compound & symmetry & theory & remark & energy of mixing from VCoSi and VCoGe in the F-43m structure [meV/atom] \\
\hline
V4Co4SiGe3 & P-43m & WC & doubtful: it includes the strain energy of another functional's geometry & 0.434 \\
ordered VCoSi$_{0.5}$Ge$_{0.5}$ & No. 115 & SevenNet-l3i5 (machine-learned potential) & - & 0.310 \\